Calculated properties

Ga on As's site near the interface of Al2O3 on In0.5Ga0.5As(110), 3.1 Å into the In0.5Ga0.5As from interface 1, the upper (110) face of In0.5Ga0.5As against Al2O3, at a site bonded to 2 Ga + 2 In
functional: r²SCAN
remark: one site in one model; one charge is only metastable; the same calculation in HSE06 missed its lab check
transition level above valence band of In0.5Ga0.5As (+2/+1): -0.18 eV
transition level above valence band of In0.5Ga0.5As (+2/0): -0.26 eV
transition level above valence band of In0.5Ga0.5As (+1/0): -0.33 eV
transition level above valence band of In0.5Ga0.5As (0/-1): 0.61 eV
transition level above valence band of In0.5Ga0.5As (0/-2): 0.58 eV
transition level above valence band of In0.5Ga0.5As (-1/-2): 0.55 eV

amorphous Ga-Zn oxide (Ga:Zn = 1:2), O atom (neighbours Zn at 1.94 Å (which has 4 O), Ga at 1.95 Å (5 O), Zn at 2.00 Å (5 O), Zn at 2.06 Å (5 O)), defect-free, quenched sample 3, 1 eV broadening, energy scale calibrated to ZnO's measured peak
functional: r²SCAN with a full core hole
remark: not checked against measurements; a learned potential made the glass
peak cross-section of the O K-edge absorption (1st of 2 peaks): 1.23 Mb
peak cross-section of the O K-edge absorption (2nd of 2 peaks): 0.76 Mb

BN, boron recoil atom, hexagonal BN structure, atom with 3 N neighbours, 192 atoms at 0 K, lattice from r2SCAN+rVV10, recoil direction [-1 0.31 0.69 0.57] (47° from a bond), passing 0.8 Å from the N atom 4.0 Å along the path, one run with a 42.8 eV recoil
functional: r²SCAN
remark: not checked against measurements
potential energy over the perfect crystal's (at the trajectory's highest frame): 34.73 eV

the reaction Mo(NH3)Br* → MoBr* + NH3* on Mo/N-terminated β-Mo2N(001)
functional: harmonic transition-state theory on RPBE//rev-vdW-DF2
remark: the program warned about an electronic state
log10 of the backward rate constant in s⁻¹ (300 °C, per site at unit coverages): 7.3

gaseous La(OH)(OEt)2, name: diethoxo(hydroxo)lanthanum
functional: B2GP-PLYP-D3(BJ)//ωB97X-D3(BJ)
remark: not checked against measurements
vertical ionization energy: 9.22 eV
adiabatic ionization energy: 8.27 eV
vertical electron affinity: 0.31 eV
adiabatic electron affinity: 0.41 eV
anion vertical detachment energy: 0.54 eV

SiO2 on Si0.5Ge0.5(001) pseudomorphic to Si, Si dangling bond (backed by two Si and one Ge, a centre of the Pb family) near the interface, 0.9 Å into the Si0.5Ge0.5 from interface 1, total charge -1, reaction: Si-H + H in a bond of the channel → bare Si + H2
functional: r²SCAN
remark: one path at one site in one model; the bonds that change differ from those named; the products have a lower arrangement; the same calculation in HSE06 missed its lab check
energy of the final state relative to the neutral dangling bond alone, H2 in the gas and an electron at the conduction edge of Si0.5Ge0.5: -0.11 eV

freestanding ZrO2 membrane with (001) faces and 6 cation layers, derived from the polar oIII polymorph (Pca2_1), polar axis along c, 1×2 supercell (53 Å²) with 2 OH⁻ adsorbed on the positive surface and 2 H⁺ on the negative surface, 2 Lu substituting for Zr and 1 oxygen vacancy, dopants in the outermost cation layer of the negative polar surface
functional: r²SCAN+rVV10
remark: not checked against measurements
solution energy (taking up bixbyite Lu2O3 and giving off monoclinic ZrO2): -0.149 eV per Lu

hydroxylated beta-Ga2O3 (010) surface with 5.8 terminal and 5.8 bridging OH groups per square nanometre, reaction O-H* + SnCl4 → O-SnCl3* + HCl (first ligand exchange), in-plane supercell area 1.37 nm²
functional: r²SCAN+rVV10
remark: this method missed its lab check on barriers
activation barrier (from the adsorbed state): 1.31 eV
transition-state energy (relative to the separated reactants): -0.59 eV
reverse barrier (from the adsorbed products): 0.09 eV

Si–N bond cleavage in the silicon nitride cluster model Si(OH)3-NHSi(OH)3 by HF with H3PO4 in aqueous solution, 3 extra explicit H2O, [preassociated etchant] = 1 M, associative mechanism
functional: ωB97M-V/SMD//B3LYP-D4
remark: this method missed its lab check; in ωB97M-V/SMD it lies below a neighboring minimum, so is no barrier from that side
Gibbs energy of the first transition state relative to the separated reactants (Si-F forms and 2 H transfers, 25 °C): 27.5 kJ/mol

*O3 → *O2 + *O on Ir(211) predosed with oxygen to 9.1 atoms nm⁻², slab cell with a surface area of 1.09 nm²
functional: rev-vdW-DF2
remark: not checked against measurements; the layer rearranges into a higher form than its reference, and a lower one may exist; an adsorbed state may be short-lived; it may split as it lands; the layer has a lower arrangement that the search missed; the search may have missed a lower arrangement of the layer
reaction energy (each species adsorbed separately): -2.39 eV

O-vacancy defect near the interface of an amorphous HfO2 film on amorphous Al2O3, 4.1 Å from interface 1 in a-Al2O3, coordinated by 3 Al, E_F at the a-HfO2 VBM, chemical potential referenced to O2 molecules
functional: HSE06
remark: one site in one model; a nearby site is lower; a lower state of another sort isn't counted; a lower structure may be missing; not checked against measurements
formation energy (charge +2): -1.18 eV

B4C (space group Cm, #8), As on the C site, Wyckoff 2a site, 6-fold coordinated by B, mean neighbour distance 1.74 Å
functional: DD-RSH-CAM
distance from the As atom to its nearest neighbour, B (charge -3): 1.91 Å
displacement of the As atom from the lattice site (charge -3): 0.66 Å

(10-10) face of GaN with one F adsorbed on each topmost Ga site and one H on each topmost N site, etch step *GaF + *NH + HCl(g) → *GaF-Cl + *NH-H (HCl splitting its H-Cl bond over GaF and NH), A_cell = 0.99 nm²
functional: transition-state theory on HSE06-D3(BJ)//r²SCAN+rVV10
remark: not checked against measurements
log10 of the rate of crossing the barrier in s⁻¹ (from the gas at 1 Torr, per free site, 25 °C): -23.5
log10 of the rate of crossing the barrier in s⁻¹ (from the gas at 1 Torr, per free site, 250 °C): -12.5
log10 of the rate of crossing the barrier in s⁻¹ (from the gas at 1 Torr, per free site, 600 °C): -6.5
log10 of the rate constant of crossing the barrier in s⁻¹ (from the adsorbed state, 25 °C): -21.7
log10 of the rate constant of crossing the barrier in s⁻¹ (from the adsorbed state, 250 °C): -7.6
log10 of the rate constant of crossing the barrier in s⁻¹ (from the adsorbed state, 600 °C): -0.1

RuO4 adsorbed on single-layer WS2 without a substrate, molecularly adsorbed at 0.72 per nm²
functional: ωB97M-V//r²SCAN+rVV10
remark: not checked against measurements
adsorption energy (negative if bound): -0.39 eV

amorphous Si2N2O (NH2: 1.7 nm⁻², OH: 3.4 nm⁻², NH: 3.4 nm⁻²), surface N atom (bonded to 2 Si, and to O of the adsorbate; 3.4 Å below the adsorbate-free surface's top heavy atom) beside reacted O2 (split into O (on N) and O (on Si)), surface coverage 0.85 nm⁻²
functional: PBEsol ΔSCF on r²SCAN+rVV10 geometries
remark: its lab check passed, but had no case like this; one small patch, and a learned potential made the glass; the surface is metastable, as it has a lower form; other products may be lower; less sure, as electrons probably drifted into a level that the hole pulls down
core-level N 1s binding energy (from the vacuum level of the adsorbate-free surface, calibrated to one measured line): 404.32 eV
core-level N 1s binding-energy shift (relative to the substrate's own line): 2.03 eV

pristine GaAs (110) facet, adsorbed product of the step Ti(NMe2)4 → Ti(NMe2)3* + NMe2*, surface coverage 0.74 nm⁻²
functional: r²SCAN on r²SCAN+rVV10 geometries
remark: the product may have lower forms
shift of the vacuum level by the adsorbate (relative to the adsorbate-free surface): -1.34 eV

amorphous oxide with a metal composition of In:Ga:Zn = 3:2:1, O atom (of a hydroxyl; neighbours Ga at 1.97 Å (which has 5 O), In at 2.22 Å (6 O), In at 2.36 Å (6 O); H at 1.007 Å; 1.01 Å from the defect) at interstitial H (charge -1; as a hydroxyl; nearest metals Ga at 2.4 Å, In at 2.7 Å, Ga at 2.8 Å, Ga at 3.0 Å and Ga at 3.0 Å)
functional: r²SCAN
remark: not checked against measurements; a learned potential made the glass; metals trap two of the electrons, and in HSE06 such forms are almost never as stable as charge +1; without the cell's charged background, about 0.2 eV higher per unit of positive charge; with the core hole its sign may differ
initial-state O 1s binding-energy shift (relative to its element's mean in the defect-free film): 0.42 eV
initial-state O 1s binding-energy shift (relative to the same atom without the defect): 1.34 eV

elementary step HCOOH* → COOH* + H* on Cl-covered Mo(321) with 7.2 preadsorbed Cl atoms per nm², slab cell with a surface area of 1.11 nm²
functional: optB88-vdW//rev-vdW-DF2
remark: the same calculation in rev-vdW-DF2 missed its lab check on clean surfaces' barriers; the layer rearranges into a higher form than its reference, and a lower one may exist; the barrier may be too high, as the path starts above the reactants' lowest state
activation barrier from the adsorbed reactant: 0.62 eV

α-Ga2O3 (R-3c) with a 6.25% Ta fraction on the Ga sublattice (2.6×10²¹ cm⁻³), periodic neutral impurities, r2SCAN lattice of the undoped host, spin-orbit coupling neglected
functional: LAK on r²SCAN geometries
remark: the same calculation in HSE06 missed its lab check; dopant states pin the Fermi level, so the carrier count is an estimate
optical effective mass along c (undoped host with as many electrons in rigid bands): 0.373 m_e
optical effective mass perpendicular to c (undoped host with as many electrons in rigid bands): 0.357 m_e

Cl_i near the a-HfO2/a-InGaZn4O7 interface, 3.2 Å into the amorphous InGaZn4O7 from interface 2, bonded to 3 Hf + 1 In + 1 Zn at charge +3, bonded to 2 Zn at charge -1
functional: HSE06
remark: one site in one model; the glass itself may hold the carrier; includes a wider rearrangement of the stack; involves a charge at which the stack's own anions bond to each other; not converged with the cell's size; its depth differs with its charge; this method missed its lab check; includes rebonding
mass-weighted displacement ΔQ between the charge states (+3/+2): 9.8 amu^½ Å

CH2OH* on Ru(0001) bearing 1.9 pre-adsorbed 1,3-cyclohexadiene (chd) molecules per nm², 1.59 nm² cell, chd: 1,3-cyclohexadiene
functional: rev-vdW-DF2
net Bader charge on the adsorbate: -0.33 e
work function change on adsorption: -0.12 eV
highest harmonic wavenumber of the adsorbate: 3409 cm-1

atomic C adsorbed on Si-terminated tetragonal WSi2(112) precovered with 12.1 O per nm², 1.24 nm² cell
functional: rev-vdW-DF2
remark: this method missed its lab check on clean surfaces; the surface itself rearranges; the layer rearranges into a higher form than its reference, and a lower one may exist; may include a further rebuilding of the surface
formation energy (against CH4(g) and H2(g)): 2.37 eV
change in adsorption energy from the clean surface (positive if weaker): 0.23 eV

MgO, Hf on the Mg site, charge 0, spin 1, about C2h symmetry, nucleus: Mg with 6 O at 2.07 to 2.11 Å, 3.05 Å from the atom with the most spin, mean of 2 alike
functional: HSE06
remark: the isotropic part lacks core polarization
isotropic ²⁵Mg hyperfine coupling a: -2.52 MHz
axial ²⁵Mg hyperfine coupling b (A∥ = a + 2b): -0.10 MHz

hydroxylated m-HfO2(-111) with 2.3 terminal and 2.3 bridging OH groups per nm², band of the torsion of OH bonded to Hf (mixed with the Hf-O stretch of OH bonded to Hf; one mode per cell) at the reacting site before the step OH* + MeSO3H → O3SMe* + H2O, 1.3 nm² per periodic cell
functional: PBEsol
remark: such values missed their lab check in r2SCAN+rVV10
harmonic wavenumber: 537 cm-1

AbC BaC-stacked SnSSe on ZrSe2, with SnSSe ordered Se-Sn-S from the bottom, bottom-up stacking notation, uppercase anions, strained into a commensurate 1×1 cell
functional: r²SCAN+rVV10
remark: not checked against measurements
valence band maximum relative to the vacuum above (at Γ): -6.257 eV
share of the valence band maximum on layer 1 from the bottom: 99 %
share of the valence band maximum on layer 2 from the bottom: 1 %
conduction band minimum relative to the vacuum above (at M): -5.599 eV
share of the conduction band minimum on layer 1 from the bottom: 74 %
share of the conduction band minimum on layer 2 from the bottom: 26 %

a bilayer of GaSe-type GaInSe2 (Se-Ga-In-Se from the bottom) on ZrSe2 midway between AbC AccA and AbC BaaB stacking, sites lettered from the bottom, anions in capitals, strained to a common lattice
functional: optB86b-vdW
remark: not checked against measurements; sensitive to the choice of valence shells
energy relative to AbC AccA stacking: 21.92 meV per unit cell
interlayer spacing between the facing atomic planes: 3.219 Å

amorphous In-Zn-O with In:Zn = 1:2, Zn atom (neighbours O at 1.89, 1.96, 1.99 and 2.00 Å; nearest metal Zn at 2.92 Å; 2.22 Å from the defect) at an O vacancy (charge +2; the missing O was bonded to 2 In and 2 Zn; nearest metals Zn at 2.2 Å, In at 2.5 Å, In at 2.6 Å, Zn at 2.7 Å and Zn at 3.1 Å)
functional: HSE06 on r²SCAN geometries
remark: such values missed their lab check; a learned potential made the glass
quadrupole coupling C_Q of ⁶⁷Zn: 22.5 MHz
field-gradient asymmetry η: 0.58

Al3Hf (space group I4/mmm, #139), unsupported 1.17-nm-thick nanosheet with (112) faces, made, TiAl3-type structure, 5-atomic-layer film
functional: r²SCAN
density of states at the Fermi level: 0.383 states/(eV atom)

amorphous Ga-Zn-O with Ga:Zn = 1:1, Ga atom (with a share of the trapped electrons; neighbours O at 1.93, 1.93 and 1.96 Å; nearest metal Zn at 2.38 Å; 4.32 Å from the defect) at interstitial H (charge -1; as a hydroxyl; nearest metals Ga at 2.3 Å, Zn at 2.4 Å, Zn at 2.6 Å, Zn at 2.7 Å and Zn at 2.9 Å)
functional: r²SCAN
remark: a learned potential made the glass; metals trap two of the electrons
gain of s electrons in the atom's sphere (relative to the same atom without the defect): 0.16

gas-phase dissociation MnCp(CO)(SMe2)⁻ (in loosely held pieces) → Mn(CO)(SMe2) + Cp⁻
functional: ωB97M-V//ωB97X-D3(BJ)
remark: not checked against measurements; a ground state's spin is unsure; spin-contaminated
dissociation energy at 0 K: 2.23 eV

gaseous Mo(NtBu)2(NH2)2, name: diamidobis(tert-butylimido)molybdenum
functional: binary-encounter-Bethe (BEB) theory on G0W0 levels//ωB97X-D3(BJ)
remark: not checked against measurements
total electron-impact ionization cross section at 10 eV: 0.767 Å²
total electron-impact ionization cross section at 12 eV: 2.33 Å²
total electron-impact ionization cross section at 15 eV: 6.60 Å²
total electron-impact ionization cross section at 20 eV: 15.6 Å²
total electron-impact ionization cross section at 30 eV: 28.1 Å²
total electron-impact ionization cross section at 50 eV: 38.1 Å²

α-Al2O3 (space group R-3c, #167), Y on the Al site next to Si on the Al site, q = +1
functional: r²SCAN
remark: such values missed their lab check
initial-state O 1s binding-energy shift from the perfect crystal (mean over 3 atoms 1.5 Å from the defect's centre): 0.66 eV
initial-state O 1s binding-energy shift from the perfect crystal (mean over 3 atoms 2.8 Å from the defect's centre, the lower in value of 2 sorts there): 0.07 eV
initial-state O 1s binding-energy shift from the perfect crystal (mean over 3 atoms 2.8 Å from the defect's centre, the higher in value of 2 sorts there): 0.81 eV
initial-state O 1s binding-energy shift from the perfect crystal (mean over 2 atoms 4.3 Å from the defect's centre): 0.49 eV